DFT results

Formula; Space group; Functional; Remark; Energy of mixing from Li2YSbTe4 and Li2YSbSe4 in the P2/m structure [meV/atom]
Li2YSbTe2Se2; P2/m; r²SCAN; doubtful: the cell and its end members may not have kept one structure; 47.54